Simulation summary

* amorphous InGaZnO4 with a low mass density of 5.53 g cm⁻³, Ga atom (bonded to 4 O; 2.51 Å from the defect) at an O vacancy holding two H (charge +2; as one H on metal and a hydroxyl; the missing O was bonded to 1 In and 2 Ga; nearest metals Ga at 1.7 Å, In at 2.2 Å, Ga at 2.5 Å, Zn at 3.0 Å and Ga at 3.5 Å): HSE06 on r2SCAN geometries (remark: such values missed their lab check; a learned potential made the glass) quadrupole coupling C_Q of ⁷¹Ga 18.7 MHz